DFT results

When the reaction Rh(EtCp)(cod)* + O* → Rh(cyclo[CH2CH2CHCHCH2CHCHCH])(EtCp)* + OH* on Rh(111) precovered with 7.6 O per nm² (1.57 nm² cell, cod: 1,5-cyclooctadiene) is calculated with rev-vdW-DF2 (remark: this method missed its lab check on clean surfaces' barriers; includes a transfer of charge that depends on the cell, and is probably overstated; the layer has a lower arrangement that the search missed; the layer rearranges into a higher form than its reference, and a lower one may exist; the search may have missed a lower arrangement of the layer), the barrier height from the separately adsorbed reactants is 0.82 eV.
When the reaction Ru(cymene)(chd)* + O* → Ru(chd)* + cyclo[C(CH(CH3)2)CH(O)CHC(CH3)CHCH]* on Ru(0001) precovered with 5.0 O per nm² (1.59 nm² cell, chd: 1,3-cyclohexadiene, cymene: p-cymene) is calculated with RPBE//rev-vdW-DF2 (remark: only an estimate, as no saddle converged), the barrier height from the separately adsorbed reactants is 2.16 eV.